{"formula": "Hg4S2SeTe", "sg": "P3m1", "xc": "PET-OMat-S (machine-learned potential)", "atomic volume [Å3/atom]": 30.4}
{"formula": "PZT 50/50", "sg": "P4/mmm", "xc": "DFT (PBEsol)", "frequency of the lowest Γ-point optical mode (negative values denote imaginary frequencies) [cm⁻¹]": -255.1}
{"formula": "HfZr2SiSe8", "sg": "R3m", "case": "at 4 GPa", "xc": "PET-OMAD-S (machine-learned potential)", "atomic volume [Å3/atom]": 19.7}
{"formula": "MgPbS2", "sg": "Pmmn", "case": "+2% uniaxial strain along [100], other dimensions held", "xc": "HSE06@PBE", "theoretical band gap [eV]": 1.76}